DFT results

Calculations on chlorine interstitial at the 60-degree dislocation with a 1/2⟨110⟩ Burgers vector in Pt [Fm3̄m] (slip vector 1/2⟨110⟩ on (111), line sense along ⟨110⟩, one defect per 8.3 Å of dislocation length) with DFT (PBEsol) yield a nearest-neighbor distance of Cl at the dislocation core of 2.34 angstrom, a net charge of Cl at the dislocation core from Löwdin population analysis of 0.00 e, a distance r from the core center, most stable site of 1.9 angstrom and an excess Voronoi volume of the lowest-energy site, evaluated in the undecorated dislocation core of 5.4 %.